Computed values

r²SCAN gives La4ZnGa3 (I4/mmm) a n(Ga 4s) per atom summed over filled states of 1.2, a centroid of the occupied Ga 4s PDOS (E_F = 0) of -5.80 eV, a n(Ga 4p) per atom summed over filled states of 2.0 and a centroid of the occupied Ga 4p PDOS (E_F = 0) of -1.31 eV.

r2SCAN+rVV10 predicts that Tl2GeTe3 (#62) has a n(Te 5s) per atom summed over filled states of 1.8, a mean energy of the filled tellurium 5s states measured from the valence band edge of -10.89 eV, a n(Te 5p) per atom summed over filled states of 4.2 and a mean energy of the filled tellurium 5p states measured from the valence band edge of -2.38 eV.

r2SCAN+U gives Na3Tl3PuI8 (#166) a n(I 5p) per atom summed over filled states of 5.4 and a mean energy of the filled iodine 5p states measured from the valence band edge of -4.10 eV.

r²SCAN predicts that Fe3Rh (#71) has a n(Fe 3d) per atom summed over filled states of 6.7, a centroid of the occupied Fe 3d PDOS (E_F = 0) of -2.81 eV, a n(Rh 4d) per atom summed over filled states of 8.4 and a centroid of the occupied Rh 4d PDOS (E_F = 0) of -3.18 eV.

r²SCAN gives Mn4Rh4Pt5 (#87) a n(Mn 3d) per atom summed over filled states of 5.5, a centroid of the occupied Mn 3d PDOS (E_F = 0) of -3.05 eV, a n(Rh 4d) per atom summed over filled states of 8.3, a centroid of the occupied Rh 4d PDOS (E_F = 0) of -2.67 eV, a n(Pt 5d) per atom summed over filled states of 9.0 and a centroid of the occupied Pt 5d PDOS (E_F = 0) of -3.64 eV.

r²SCAN predicts that SrPbU2O8 (#166) has a n(Pb 6s) per atom summed over filled states of 1.9, a mean energy of the filled lead 6s states measured from the valence band edge of -4.91 eV, a n(Pb 6p) per atom summed over filled states of 0.8, a mean energy of the filled lead 6p states measured from the valence band edge of -3.52 eV, a n(U 6d) per atom summed over filled states of 1.6 and a mean energy of the filled uranium 6d states measured from the valence band edge of -3.57 eV.

r²SCAN predicts that V3Ag (Cmmm) has a n(V 3d) per atom summed over filled states of 4.0, a centroid of the occupied V 3d PDOS (E_F = 0) of -1.46 eV, a n(Ag 4d) per atom summed over filled states of 9.8 and a centroid of the occupied Ag 4d PDOS (E_F = 0) of -5.31 eV.

r²SCAN gives ScRh4Ge6 (#121) a n(Sc 3d) per atom summed over filled states of 1.7, a centroid of the occupied Sc 3d PDOS (E_F = 0) of -2.65 eV, a n(Rh 4d) per atom summed over filled states of 8.4, a centroid of the occupied Rh 4d PDOS (E_F = 0) of -3.73 eV, a n(Ge 4s) per atom summed over filled states of 1.4 and a centroid of the occupied Ge 4s PDOS (E_F = 0) of -9.36 eV.